Calculated properties

Within MS2, YTiB4 (Pmma) (2 + 2 superlattice) is found to have a density of states within about 0.4 eV of the Fermi level of 0.249 states/eV per atom. Within HSEsol, orthorhombic Sn2VTa (Imm2, No. 44) is found to have a density of states within about 0.4 eV of the Fermi level of 0.440 states/eV per atom and an energy of mixing from VSn and TaSn in the P6/mmm structure of 22.08 meV/atom. Within WC, orthorhombic Al2ZnHf (Cmmm, No. 65) is found to have a density of states within about 0.4 eV of the Fermi level of 0.267 states/eV per atom. orthorhombic Rh2MgCaO2 (Fmmm, No. 69) was studied in r2SCAN meta-GGA, where its density of states within about 0.4 eV of the Fermi level equals 0.581 states/eV per atom. Within HSE06+D3(BJ), Ti4SnGeAs2Te4 (I-42m) (at 6 GPa) is found to have a density of states within about 0.4 eV of the Fermi level of 0.288 states/eV per atom. Within DFT-LDA, MoAs2 (Pa-3) is found to have a density of states within about 0.4 eV of the Fermi level of 0.980 states/eV per atom, a spin polarisation near the Fermi level of 25.57 % and a largest spin moment on one atom of 1.290 μB. trigonal Sn7Ge3PbSi (P3m1, No. 156) was studied in r2SCAN+SOC, where its density of states within about 0.4 eV of the Fermi level equals 0.072 states/eV per atom. rock-salt VC (Fm-3m) was studied in HISS, where its density of states within about 0.4 eV of the Fermi level equals 0.384 states/eV per atom and its highest zone-centre vibration of the computed cell equals 678.7 cm⁻¹. tetragonal W4La2SiGe3C2 (I4mm, No. 107) was studied in DFT-LDA, where its density of states within about 0.4 eV of the Fermi level equals 0.477 states/eV per atom. Within r2SCAN meta-GGA, monoclinic Zr3C (C2/m, No. 12) is found to have a density of states within about 0.4 eV of the Fermi level of 0.788 states/eV per atom. monoclinic NiBa2Ge (Cm, No. 8) was studied in DFT (PBEsol), where its density of states within about 0.4 eV of the Fermi level equals 0.843 states/eV per atom. Within r2SCAN meta-GGA, Cd3HgSb4As4 (R3m) (+1.5% biaxial strain in the (0001) plane) is found to have a density of states within about 0.4 eV of the Fermi level of 0.373 states/eV per atom and a mean in-plane stress, positive in tension of 1.076 GPa. Within DFT (PBEsol), Ca3LaFe4C4 (I4mm) is found to have a density of states within about 0.4 eV of the Fermi level of 0.771 states/eV per atom, a shear modulus (Hill average) of 41.90 GPa, a Young's modulus (Hill average) of 102.7 GPa, a highest zone-centre vibration of the computed cell of 628.2 cm⁻¹, an energy of mixing from CaFeC and LaFeC in the P4/nmm structure of 10.40 meV/atom and a Poisson's ratio (Hill average) of 0.226. orthorhombic Ir5PdMo2 (Amm2, No. 38) was studied in HSE06 hybrid DFT, where its density of states within about 0.4 eV of the Fermi level equals 0.528 states/eV per atom, its highest zone-centre vibration of the computed cell equals 223.3 cm⁻¹ and its energy of mixing from MoIr3 and MoPd3 in the P63/mmc structure equals 57.70 meV/atom. Within r2SCAN+D3(BJ)-ATM, monoclinic La6AsP3 (Cm, No. 8) is found to have a density of states within about 0.4 eV of the Fermi level of 0.760 states/eV per atom and an energy of mixing from La3P2 and La3As2 in the P-3m1 structure of 1.761 meV/atom. Within DFT-LDA, Zr4Al (I4/m) is found to have a density of states within about 0.4 eV of the Fermi level of 1.175 states/eV per atom.